| Formula | Symmetry | Case | Theory | Calculated energy band gap [eV] |
|---|---|---|---|---|
| CsBrF2 | R-3m | biaxial ε∥ = +0.75%, (0001) plane | HSE06 | 4.76 |
| Rh3NiGa2 | P2/m | same cell size and shape as Rh3PtGa2 | optPBE-vdW | 0.00 |
| Zr2Au3In2 | R-3m | - | HSE06 | 0.00 |
| MgGa2Se2STe | P1 | - | PBEsol+D3(BJ) | 1.75 |